{"compound": "Au4Ag2Cd2Sn", "space_group": "C2/m", "method": "BEEF-vdW", "remark": "doubtful: the cell and its end members may not have kept one structure", "ΔH_mix relative to Au4Ag2Cd3 (C2/m) and Au4Ag2Sn3 (C2/m) [meV per atom]": 1.891}